First-principles data

With ωB97M-V/C-PCM//B3LYP-D4, we obtain for Si–C scission (cluster: Si(CH₃)(OH)₂-CH₃, model for: low-k SiCOH, etchant: aq. F⁻) (3 further explicit waters, etchant at 1 mol/L, associative path) (remark: this method missed its lab check) a Gibbs energy barrier at 25 °C (largest rise from the reactants or any minimum reached first) of 160.0 kJ/mol and a log10 of the Eyring rate per bond in s⁻¹ (25 °C, 1 mol/L of etchant) of -15.2. With PBE0-D3(BJ)/SMD//B3LYP-D4, we obtain for the rupture of the Si–N bond of Si(NH₂)(OH)₂-NHSiH₃ (a molecular model of silicon nitride) by the OH⁻ anion together with the N(CH₃)₄⁺ cation in water (3 further explicit waters, etchant at 1 mol/L, its parts already together, associative path) (remark: this method missed its lab check; probably overstates the barrier, as another protonated group would leave first; ωB97M-V's Si-N barriers are far below those from measured etch rates) a Gibbs energy barrier at 25 °C (largest rise from the reactants or any minimum reached first) of 59.5 kJ/mol and a log10 of the Eyring rate per bond in s⁻¹ (25 °C, 1 mol/L of preassociated etchant) of 2.4. With r2SCAN meta-GGA, we obtain for the recoil ejection of CuH from the surface of (111)-oriented copper with 6.1 × 10¹⁴ hydrogen atoms/cm² added to its bare surface (kick along the outward normal to the group CuH as a whole with ligands that it shared with its neighbours, which has 9 Cu-Cu, 1 Cu-H and 2 H-Cu bonds to the surface and whose Cu lies 0.94 Å below the highest atom, 0.66 nm² cell at 0 K) (remark: this method missed its lab check on differences between elements' cohesive energies) a frozen-atom removal energy (to take neutral CuH far away with every atom frozen) of 5.01 eV. Calculations on a free-standing 3.06 nm thick (11-20) film of tungsten carbide in P6̄m2 (21 atomic layers, 300 K, current along [0001]) with PBEsol + non-self-consistent spin-orbit coupling on rescaled r²SCAN geometries (remark: not checked against measurements; functionals differ widely on its moments) yield a ballistic conductance per width (Fermi level shifted by -0.2 eV) of 12.0 G₀/nm, a ballistic conductance per width (Fermi level shifted by -0.1 eV) of 12.0 G₀/nm, a ballistic conductance per width (Fermi level shifted by +0.1 eV) of 13.0 G₀/nm and a ballistic conductance per width (Fermi level shifted by +0.2 eV) of 12.7 G₀/nm.